Relaxed structures from a DFT study of the etch step NF3(g) → F (on 1 Ta) + NF2 (on 1 Ta) (NF3 breaking its N-F bond) on bare TaC(100)

They can include metastable forms and reference structures, such as a clean host or a free molecule. Learned potentials proposed many of the starting structures, and made any amorphous part.

A slab (C52F3NTa52), relaxed in r2SCAN+rVV10 with the first 52 atoms held:
108
Lattice="11.3545 0 0 0 11.3545 0 0 0 25" pbc="T T F"
C 0 0 6
Ta 2.184 0.437 6
C 4.367 0.873 6
Ta 6.551 1.31 6
C 8.734 1.747 6
Ta 10.918 2.184 6
C 1.747 2.62 6
Ta 3.93 3.057 6
C 6.114 3.494 6
Ta 8.298 3.93 6
C 10.481 4.367 6
Ta 1.31 4.804 6
C 3.494 5.241 6
Ta 5.677 5.677 6
C 7.861 6.114 6
Ta 10.044 6.551 6
C 0.873 6.987 6
Ta 3.057 7.424 6
C 5.241 7.861 6
Ta 7.424 8.298 6
C 9.608 8.734 6
Ta 0.437 9.171 6
C 2.62 9.608 6
Ta 4.804 10.044 6
C 6.987 10.481 6
Ta 9.171 10.918 6
Ta 0 0 8.227
C 2.184 0.437 8.227
Ta 4.367 0.873 8.227
C 6.551 1.31 8.227
Ta 8.734 1.747 8.227
C 10.918 2.184 8.227
Ta 1.747 2.62 8.227
C 3.93 3.057 8.227
Ta 6.114 3.494 8.227
C 8.298 3.93 8.227
Ta 10.481 4.367 8.227
C 1.31 4.804 8.227
Ta 3.494 5.241 8.227
C 5.677 5.677 8.227
Ta 7.861 6.114 8.227
C 10.044 6.551 8.227
Ta 0.873 6.987 8.227
C 3.057 7.424 8.227
Ta 5.241 7.861 8.227
C 7.424 8.298 8.227
Ta 9.608 8.734 8.227
C 0.437 9.171 8.227
Ta 2.62 9.608 8.227
C 4.804 10.044 8.227
Ta 6.987 10.481 8.227
C 9.171 10.918 8.227
Ta 2.182 0.432 10.394
Ta 6.55 1.31 10.396
Ta 10.917 2.189 10.392
Ta 3.931 3.056 10.397
Ta 8.295 3.928 10.397
Ta 1.303 4.832 10.42
Ta 5.671 5.678 10.393
Ta 10.072 6.557 10.421
C 0.872 6.988 10.435
Ta 3.028 7.418 10.421
Ta 7.427 8.298 10.393
Ta 0.441 9.143 10.421
Ta 4.804 10.044 10.397
Ta 9.169 10.919 10.398
C 4.364 0.873 10.475
C 8.736 1.747 10.475
C 1.745 2.625 10.476
C 6.113 3.496 10.474
C 10.478 4.368 10.475
C 3.491 5.239 10.476
C 7.864 6.115 10.477
C 5.235 7.859 10.476
C 9.607 8.736 10.473
C 2.621 9.607 10.474
C 6.986 10.478 10.475
C 0 11.351 10.477
Ta 4.367 0.879 12.542
Ta 8.733 1.741 12.542
Ta 1.744 2.621 12.544
Ta 6.118 3.494 12.542
Ta 10.475 4.36 12.544
Ta 3.498 5.234 12.544
Ta 7.861 6.115 12.544
Ta 5.238 7.859 12.544
Ta 9.597 8.74 12.542
Ta 2.627 9.616 12.543
Ta 6.981 10.481 12.542
Ta 0.001 11.353 12.545
Ta 0.871 6.991 12.576
C 2.183 0.439 12.719
C 6.55 1.31 12.722
C 10.916 2.182 12.722
C 3.93 3.056 12.721
C 8.295 3.93 12.72
C 1.31 4.796 12.721
C 5.678 5.676 12.72
C 10.036 6.549 12.723
C 3.064 7.425 12.722
C 7.422 8.298 12.72
C 0.435 9.179 12.725
C 4.803 10.045 12.722
C 9.169 10.919 12.72
N 0.829 7.11 15.06
F 11.019 7.592 15.618
F 1.778 7.922 15.643
F 1.004 5.929 15.743
